Simulation summary

| formula | symmetry | case | theory | remark | result |
|---|---|---|---|---|---|
| A15 IrNb3 (111) surface | - | terminated by a half layer of Ir over 3 Nb | r2SCAN meta-GGA | - | surface energy per unit area 2.86 J/m² |
| pyrochlore Nd2O7Pt2 (331) surface | - | terminated by 2 O over O | r2SCAN meta-GGA | - | E_vac − EF 5.31 eV |
| Ag3S2SbSe2 | No. 5 | self-localized hole | r2SCAN+rVV10 | no self-trapped carrier was found | self-trapping energy EST 0.00 eV |
| holmium phosphate (HoPO4) | No. 141 | (100) face, terminated by O over HoPO2 | r2SCAN meta-GGA | 4f levels left out | occupied surface-state energy referenced to the valence band top 0.44 eV; offset of the empty surface band minimum below the bulk CBM 0.75 eV; directionally averaged tensile surface stress 1.5 N/m |